First-principles data

At the MACE-MPA-0 (machine-learned potential) level, SnGeSi3 in R3m shows a G_VRH of 33.45 GPa, a Hill Young's modulus EH of 86.99 GPa, a C11 of 118.1 GPa, a C12 of 48.14 GPa, a C13 of 46.39 GPa and a C33 of 136.8 GPa.

At the DFT-PBEsol level, Fe3Pt2 in P4/mmm (spins alternating (110) planes) shows a total magnetic moment per atom of 0.00 μB/atom.